1. AgScS2 (P3m1): SOGGA average ε_∞ 8.629, zero-frequency electronic refractive index (directional average) 2.938, linear birefringence (e-ray index minus o-ray index) 0.103
2. ZrSi (zirconium monosilicide) (Cmcm): optB88-vdW mean density of states in a window of roughly ±0.4 eV centred on E_F 0.456 states/eV per atom